Calculated properties

With r2SCAN, we obtain for monoclinic Sr3Ca2Pd2 in C2/m, #12 an interband ε2 at 0.5 eV of 59, an interband ε2 at 0.75 eV of 50, an interband ε2 at 1 eV of 40, an interband ε2 at 1.25 eV of 24, an interband ε2 at 1.5 eV of 15 and an interband ε2 at 2 eV of 6.8.
With r2SCAN, we obtain for HfIrAl5 in P4/mmm an interband ε2 at 3 eV of 14 and an interband ε2 at 5 eV of 11.
With r2SCAN, we obtain for monoclinic La2Rh2Au3 in C2/m, #12 an interband ε2 at 0.5 eV of 40, an interband ε2 at 0.75 eV of 30, an interband ε2 at 1 eV of 26, an interband ε2 at 1.25 eV of 25, an interband ε2 at 1.5 eV of 24 and an interband ε2 at 2 eV of 19.
Calculations on tetragonal PbLaPaO2 in I4mm, #107 with r2SCAN yield an interband ε2 at 3 eV of 8.9 and an interband ε2 at 5 eV of 5.9.